{"compound": "Fe5CoPd4", "space_group": "Pmmm", "method": "r2SCAN", "net magnetization [μB/atom]": 1.88}